- hexagonal Re3W4CN2 (space group No. 187): r2SCAN ΔE_f -0.20 eV/atom
- tetragonal La4AsS3 (space group No. 139): r2SCAN ΔE_f -2.30 eV/atom
- monoclinic SnSrTe2 (space group No. 12): r2SCAN ΔE_f -1.11 eV/atom
- orthorhombic BaB2Se6 (space group No. 64): r2SCAN+rVV10 ΔE_f -0.69 eV/atom
- orthorhombic InZnLiN2 (space group No. 24): HSE06 ΔE_f -0.09 eV/atom
- TaReSi4 (space group P4/mmm): r2SCAN ΔE_f -0.35 eV/atom
- triclinic C2H6B2F2 (space group No. 2): r2SCAN+D4 ΔE_f -0.72 eV/atom
- rhombohedral Hf3O2 (space group No. 167): r2SCAN ΔE_f -2.15 eV/atom
- Ca3LaGe4 (space group Imm2): r2SCAN ΔE_f -0.80 eV/atom
- hexagonal hafnium monocarbide (space group No. 194): r2SCAN ΔE_f -0.54 eV/atom [experiment: HfC (cubic, Fm-3m): formation enthalpy = -225.9 kJ/mol (298 K)]
- cubic hafnium molybdate (space group No. 198): r2SCAN ΔE_f -2.55 eV/atom
- tetragonal Ir4TbB4 (space group No. 86): r2SCAN+rVV10 ΔE_f -0.62 eV/atom